DFT results

pristine (001) facet of C54-type TiSi2, surface Ti atom (bonded to H and 8 Si; 0.1 Å below the adsorbate-free surface's top heavy atom) beside intact adsorbed W(NtBu)2(NMe2)2, areal coverage of 0.64 per square nanometer; r2SCAN ΔSCF on r2SCAN+rVV10 geometries (remark: its lab check passed, but had no case like this; the thin slab distorts; the surface is metastable, as it has a lower form; partly dissociated, with a bond stretched by over 18%; its calibration, in a metal, may not carry over; a bond of the surface opens); core-level Ti 2p3/2 binding energy (from the Fermi level, calibrated to one measured line) 453.58 eV